{"compound": "LaAu3Al2", "space_group": "P6/mmm", "method": "PBE", "formation energy per atom [eV atom⁻¹]": -0.6}
{"compound": "BaFeO4", "space_group": "Pnma", "method": "r2SCAN+U", "formation energy per atom [eV atom⁻¹]": -1.7}
{"compound": "Ba2SbCl", "space_group": "Pnma", "method": "r2SCAN", "formation energy per atom [eV atom⁻¹]": -1.9}
{"compound": "ScRuB₄", "space_group": "#65", "method": "PBE", "formation energy per atom [eV atom⁻¹]": -0.6}
{"compound": "Li2Mn3S4", "space_group": "I-42m", "method": "PBE", "formation energy per atom [eV atom⁻¹]": -0.9}
{"compound": "Mn3Co4Sn", "space_group": "P4/mmm", "method": "PBE", "formation energy per atom [eV atom⁻¹]": 0.0}
{"compound": "MnRuRhAs", "space_group": "P4/nmm", "method": "r2SCAN", "formation energy per atom [eV atom⁻¹]": -0.3}
{"compound": "ScF₃", "space_group": "#65", "measured": "ScF3 (Pm-3m): formation enthalpy -389.4 kcal/mol, or -4.222 eV/atom (298 K)", "method": "r2SCAN+rVV10", "formation energy per atom [eV atom⁻¹]": -4.2}